Calculated properties

Crystal, Symmetry, System, Functional, Remark, Result
La4Ga3Si5 (lanthanum gallium silicide), No. 8, in the unit cell of Sc4Ga3Si5, PBEsol, -, lowest zone-centre optic mode frequency (negative when imaginary) 16.57 1/cm
BaB2ZrS3O3, No. 1, -, r²SCAN, -, static dielectric constant ε_0 11.6
InGa3PAs3, No. 156, -, PET-OMAD-S (machine-learned potential), without LO-TO splitting, maximum zone-center phonon frequency (no LO-TO splitting) 321 1/cm
Cs2KRbO4Cl2, No. 8, -, MACE-MPA-0 (machine-learned potential), -, formation energy from the elements -1.43 eV/atom